Computed values

Zn_As (site 1 of 3) in Cu3AuBa2As4 (space group C222) (substituted fraction x = 1/12) was studied in GAM (remark: doubtful: it includes the strain energy of another functional's geometry), where its substitution energy equals 0.40 eV.